Simulation summary

crystal; symmetry; theory; remark; mixing energy relative to Zr3Ir2RhIn3 and Ti3Ir2RhIn3 in the P-62m structure [meV per atom]
Zr2TiIr2RhIn3; No. 38; LDA; doubtful: it includes the strain energy of another functional's geometry; 13.47